{"compound": "Ti8Al2C3N3", "space_group": "No. 156", "method": "PET-OMat-S (machine-learned potential)", "lowest Γ-point phonon frequency excluding acoustic modes (imaginary reported as negative) [cm^-1]": 62.04}
{"compound": "GaAlO3", "space_group": "R3m", "system": "on the lattice of InAlO3", "method": "DFT-PBE", "lowest Γ-point phonon frequency excluding acoustic modes (imaginary reported as negative) [cm^-1]": 114.5}